o-hafnia (Pca2_1), nearest-neighbor N(O)–N(O) pair, charge +1, spin 1/2, on the O site with 3 Hf at a mean 2.10 Å and the O site with 3 Hf at a mean 2.10 Å, about C1 symmetry, nucleus: O with 4 Hf at 2.11 to 2.25 Å, 3.14 Å from the atom with the most spin | DD-PBE0 on HSE06 geometries (remark: the electron may be partly the host's own) | isotropic ¹⁷O hyperfine coupling a -3.79 MHz | axial ¹⁷O hyperfine coupling b (A∥ = a + 2b) -1.50 MHz | quadrupole coupling eQVzz/h of ¹⁷O -0.92 MHz | net spin on the atom (in its Voronoi cell) 0.006 electrons
ordered Hf0.5Zr0.5O2 (Pc), nearest-neighbor F(O)–F(O) pair, polar orthorhombic phase, Hf and Zr in alternate (001) planes, charge -1, spin 1/2, on the O site with 1 Hf and 2 Zr at a mean 2.11 Å and the O site with 1 Hf and 2 Zr at a mean 2.11 Å, about C1 symmetry, nucleus: O with 2 Hf at 2.12 to 2.23 Å and 2 Zr at 2.12 to 2.26 Å, 3.85 Å from the atom with the most spin | HSE06 (remark: this charge is never the stable one) | isotropic ¹⁷O hyperfine coupling a -9.94 MHz | axial ¹⁷O hyperfine coupling b (A∥ = a + 2b) -3.85 MHz | quadrupole coupling eQVzz/h of ¹⁷O -1.54 MHz | field-gradient asymmetry η 0.34 | net spin on the atom (in its Voronoi cell) 0.058 electrons | net s spin on the atom (in its PAW sphere) 0.001 electrons
tetragonal STO (I4/mcm), Co(Ti), charge 0, spin 1/2, about C1 symmetry, nucleus: O with 1 Co at 1.82 Å, 1 Ti at 2.16 Å and 4 Sr at 2.67 to 2.74 Å, 1.82 Å from the atom with the most spin | r2SCAN on HSE06 geometries (remark: some of the distortion may be the host's own; in a test radical the isotropic part was over 25% off the all-electron value) | isotropic ¹⁷O hyperfine coupling a -11.6 MHz | axial ¹⁷O hyperfine coupling b (A∥ = a + 2b) -17.6 MHz
θ-aluminum oxide, nearest-neighbor N(O)–V(Al) pair, charge -3, spin 1/2, on the Al site with 4 O at a mean 1.77 Å and the O site with 3 Al at a mean 1.83 Å, about Cs symmetry, nucleus: O with 4 Al at 1.80 to 2.03 Å, 2.46 Å from the atom with the most spin, mean of 2 alike | DD-PBE0 on HSE06 geometries | isotropic ¹⁷O hyperfine coupling a -17.5 MHz | axial ¹⁷O hyperfine coupling b (A∥ = a + 2b) -5.00 MHz | quadrupole coupling eQVzz/h of ¹⁷O 1.17 MHz | net spin on the atom (in its Voronoi cell) 0.027 electrons
tetragonal rutile tin dioxide, nearest-neighbor Al(Sn)–Ta(Sn) pair, charge +1, spin 1/2, about Cs symmetry, nucleus: O with 1 Al at 1.93 Å and 2 Sn at 2.10 Å, 2.7 Å from the atom with the most spin, mean of 2 alike | HSE06 | isotropic ¹⁷O hyperfine coupling a -7.09 MHz | axial ¹⁷O hyperfine coupling b (A∥ = a + 2b) -7.83 MHz | quadrupole coupling eQVzz/h of ¹⁷O 5.99 MHz | field-gradient asymmetry η 0.09 | net spin on the atom (in its Voronoi cell) 0.043 electrons | net s spin on the atom (in its PAW sphere) 0.001 electrons
quartz (silica) (P3_221), nearest-neighbor C(O)–K(i) pair, charge +1, spin 1, about C1 symmetry, nucleus: O with 2 Si at 1.62 to 1.63 Å and 1 K at 3.21 Å, 2.74 Å from the atom with the most spin | DD-PBE0 on HSE06 geometries | isotropic ¹⁷O hyperfine coupling a -12.5 MHz | axial ¹⁷O hyperfine coupling b (A∥ = a + 2b) -1.58 MHz | quadrupole coupling eQVzz/h of ¹⁷O -5.36 MHz | net spin on the atom (in its Voronoi cell) 0.026 electrons
m-zirconium dioxide, nearest-neighbor F(O)–Ge(Zr) pair, charge 0, spin 1/2, on the O site with 3 Zr at a mean 2.09 Å, about C1 symmetry, nucleus: O with 1 Ge at 1.83 Å and 2 Zr at 2.07 to 2.17 Å, 1.83 Å from the atom with the most spin | HSE06 (remark: this charge is never the stable one) | isotropic ¹⁷O hyperfine coupling a -44.2 MHz | axial ¹⁷O hyperfine coupling b (A∥ = a + 2b) -11.7 MHz | quadrupole coupling eQVzz/h of ¹⁷O -4.01 MHz | field-gradient asymmetry η 0.24 | net spin on the atom (in its Voronoi cell) 0.068 electrons | net s spin on the atom (in its PAW sphere) 0.005 electrons
HfSiO4 (hafnium silicate) (I4_1/amd), nearest-neighbor Al(Si)–N(O) pair, charge +3, spin 1/2, about C1 symmetry, nucleus: O with 1 Si at 1.63 Å and 2 Hf at 2.11 to 2.33 Å, 2.85 Å from the atom with the most spin | PBEsol on HSE06 geometries | isotropic ¹⁷O hyperfine coupling a -4.26 MHz | axial ¹⁷O hyperfine coupling b (A∥ = a + 2b) -2.09 MHz | quadrupole coupling eQVzz/h of ¹⁷O -2.76 MHz | net spin on the atom (in its Voronoi cell) 0.013 electrons